DFT results

Compound & Space group & Case & Theory & Remark & Surface energy [J/m^2] \\
\hline
PdZrAs2(101) surface & P4/nmm & 14.2 Å thin film & HSE06 & doubtful: it includes the strain energy of another functional's geometry & 1.23 \\